DFT results

Calculations on the (010) surface plane of CsH3P2O6 (space group P-1, #2) (a half-occupied layer of H2O2 termination above Cs (out of CsH) and O, from the bulk band edges) with r2SCAN meta-GGA yield an E_vac − E_CBM of -0.66 eV.
With HSE06 hybrid DFT, we obtain for the (021) surface of LaCoB3O7 (space group Cmme) (ending in BO3 over B, from the bulk band edges) an E_vac − E_CBM of 2.40 eV.
Calculations on the (100) surface plane of Bi6MgNb3O18 (space group P1, #1) (O termination above Bi, from the bulk band edges) with HSE06 hybrid DFT yield an E_vac − E_CBM of 5.97 eV.
With r²SCAN+rVV10, we obtain for the (001) surface of Bi2GeS4 (space group Pnma) (ending in 2 S over Ge, from the bulk band edges) an E_vac − E_CBM of 5.08 eV.
Calculations on the (100) surface plane of RbSm3F10 (space group Fm-3m, #225) (Sm termination above a half-occupied layer of Rb and 4 F, from the bulk band edges) with HSE06 hybrid DFT (remark: 4f levels left out) yield an E_vac − E_CBM of -0.01 eV.
Calculations on the (110) surface plane of AgMg2GaTe4 (space group I-42m, #121) (AgGaTe2 termination above Te, from the bulk band edges) with HSE06 hybrid DFT yield an E_vac − E_CBM of 3.75 eV.
With r2SCAN meta-GGA, we obtain for the (110) surface plane of Ca2BiO4 (space group Fd-3m, #227) (a half-occupied layer of CaO2 termination above CaBiO2, from the bulk band edges) an E_vac − E_CBM of 4.40 eV.
Calculations on the (010) surface plane of wurtzstannite Cu2HgGeS4 (2 S termination above 2 Cu, from the bulk band edges) with r2SCAN meta-GGA yield an E_vac − E_CBM of 4.80 eV.
With r2SCAN meta-GGA, we obtain for the (11-1) surface plane of Be2Sn2As3P (space group C2, #5) (As termination above BeSn, from the bulk band edges) an E_vac − E_CBM of 4.06 eV.
With HSE06 hybrid DFT, we obtain for the (110) surface plane of Cu2HgGeSeS3 (space group Cm, #8) (a half-occupied layer of Hg termination above S, from the bulk band edges) an E_vac − E_CBM of 4.64 eV.
Calculations on the (10-1) surface of BaSi2O5 (space group C2/c) (ending in O (out of SiO) over Ba, half a plane of O, Si (out of SiO) and O, from the bulk band edges) with HSE06 hybrid DFT yield an E_vac − E_CBM of 0.00 eV.
Calculations on the (11-20) surface of rhombohedral LaGaO3 (space group R-3c) (ending in 2 O over O, from the bulk band edges) with r2SCAN meta-GGA yield an E_vac − E_CBM of 2.24 eV.
Calculations on the (101) surface of MnV2O4 (space group I41/a) (ending in half a plane of V over Mn, from the bulk band edges) with r²SCAN+U yield an E_vac − E_CBM of 2.13 eV.
Calculations on the (10-11) surface plane of La3SnO6 (space group R-3, #148) (a half-occupied layer of Sn termination above O, from the bulk band edges) with r2SCAN meta-GGA yield an E_vac − E_CBM of 1.31 eV.
With r2SCAN meta-GGA, we obtain for the (100) surface plane of δ1-lithium zinc orthophosphate (LiZnO2 termination above O, from the bulk band edges) an E_vac − E_CBM of 2.22 eV.
Calculations on the (100) surface plane of Sm2(CN2)3 (space group C2/m, #12) (N termination above C, from the bulk band edges) with HSE06 hybrid DFT (remark: 4f levels left out) yield an E_vac − E_CBM of 2.66 eV.